DFT results

diamond cubic Si (space group Fd-3m), S–N complex (S_Si–N_i), charge 0, spin 1/2, about Cs symmetry, nucleus: Si with 4 Si at 2.36 to 2.37 Å, 5.91 Å from the atom with the most spin, mean of 2 alike by hybrid DFT (HSE06) (remark: the cell is far too small for this state; the isotropic part lacks core polarization) -> isotropic hyperfine interaction with the ²⁹Si nucleus -20.7 MHz, anisotropic ²⁹Si hyperfine constant b (A∥ = a + 2b) -0.60 MHz
4H-SiC (space group P63mc), P on C's site next to interstitial O, 4H polytype, charge 0, spin 1/2, on the quasi-cubic site of C, about C1 symmetry, nucleus: Si with 1 O at 1.62 Å and 3 C at 1.85 to 1.89 Å, with the most spin by hybrid DFT (HSE06) (remark: this charge is never the stable one; probably depends on the cell's size; sensitive to the k-mesh; the isotropic part lacks core polarization) -> isotropic hyperfine interaction with the ²⁹Si nucleus -110 MHz, anisotropic ²⁹Si hyperfine constant b (A∥ = a + 2b) -15.4 MHz
zincblende Si0.5Ge0.5, Zn replacing Si (Zn_Si), an ordered alloy, charge 0, spin 1, about C3v symmetry, nucleus: Si with 4 Ge at 2.39 to 2.41 Å, 4.68 Å from the atom with the most spin, mean of 3 alike by hybrid DFT (HSE06) (remark: probably depends on the cell's size; the isotropic part lacks core polarization) -> isotropic hyperfine interaction with the ²⁹Si nucleus -1.26 MHz, anisotropic ²⁹Si hyperfine constant b (A∥ = a + 2b) -1.15 MHz
zircon-type HfSiO4, La–P complex (La_Hf–P_Si), charge -1, spin 1/2, about C1 symmetry, nucleus: Si with 4 O at 1.62 to 1.63 Å, 3.29 Å from the atom with the most spin by DD-PBE0 on HSE06 geometries (remark: this charge is never the stable one; the isotropic part lacks core polarization) -> isotropic hyperfine interaction with the ²⁹Si nucleus 2.44 MHz, anisotropic ²⁹Si hyperfine constant b (A∥ = a + 2b) -0.66 MHz
Si2N2O (space group Cmc21), Al on Si's site next to B on Si's site, charge -1, spin 1/2, about C1 symmetry, nucleus: Si with 1 O at 1.62 Å and 3 N at 1.70 to 1.77 Å, 1.77 Å from the atom with the most spin by DD-PBE0 on HSE06 geometries (remark: the isotropic part lacks core polarization) -> isotropic hyperfine interaction with the ²⁹Si nucleus 32.2 MHz, anisotropic ²⁹Si hyperfine constant b (A∥ = a + 2b) 0.39 MHz
beta-Si3N4 (space group P63/m), Mg on Si's site next to Si on N's site, charge -2, spin 1/2, on the N site with 3 Si at a mean 1.74 Å, about Cs symmetry, nucleus: Si with 4 N at 1.69 to 1.74 Å, 4.14 Å from the atom with the most spin, mean of 2 alike by hybrid DFT (HSE06) (remark: the isotropic part lacks core polarization) -> isotropic hyperfine interaction with the ²⁹Si nucleus -22.6 MHz, anisotropic ²⁹Si hyperfine constant b (A∥ = a + 2b) -1.78 MHz
alpha-quartz SiO2 (space group P3_221), Hf–Mg complex (Hf_Si–Mg_Si), charge -1, spin 1/2, about C1 symmetry, nucleus: Si with 4 O at 1.58 to 1.64 Å, 3.32 Å from the atom with the most spin by DD-PBE0 on HSE06 geometries (remark: HSE06, which gave the structure, may spread the hole too far; the isotropic part lacks core polarization) -> isotropic hyperfine interaction with the ²⁹Si nucleus 6.41 MHz, anisotropic ²⁹Si hyperfine constant b (A∥ = a + 2b) -0.53 MHz
ZrSiO4 (space group I41/amd), F on O's site, charge 0, spin 1/2, about Cs symmetry, nucleus: Si with 4 O at 1.63 to 1.64 Å, 3.65 Å from the atom with the most spin by hybrid DFT (HSE06) (remark: this charge is never the stable one; the isotropic part lacks core polarization) -> isotropic hyperfine interaction with the ²⁹Si nucleus -13.8 MHz, anisotropic ²⁹Si hyperfine constant b (A∥ = a + 2b) -0.53 MHz
monoclinic HfO2 (space group P2_1/c), Ca–Si complex (Ca_Hf–Si_Hf), charge -1, spin 1/2, about C1 symmetry, nucleus: Si with 5 O at 1.67 to 1.84 Å, part of the defect, 1.73 Å from the atom with the most spin by r2SCAN on HSE06 geometries (remark: this charge is never the stable one; the isotropic part lacks core polarization) -> isotropic hyperfine interaction with the ²⁹Si nucleus 20.6 MHz, anisotropic ²⁹Si hyperfine constant b (A∥ = a + 2b) -0.34 MHz
monoclinic ZrO2 (space group P21/c), F on O's site next to Si on Zr's site, charge 0, spin 1/2, on the O site with 4 Zr at a mean 2.21 Å, about C1 symmetry, nucleus: Si with 3 O at 1.66 to 1.68 Å, part of the defect and with the most spin by PBEsol on HSE06 geometries (remark: this charge is never the stable one; the isotropic part lacks core polarization) -> isotropic hyperfine interaction with the ²⁹Si nucleus -1465 MHz, anisotropic ²⁹Si hyperfine constant b (A∥ = a + 2b) -54.7 MHz